DFT results

* Al2CF2 in I-4m2, no. 119: r2SCAN+D4 cell volume per atom 12 Å³ per atom
* SrCuPF in P4/nmm, no. 129: r2SCAN cell volume per atom 17 Å³ per atom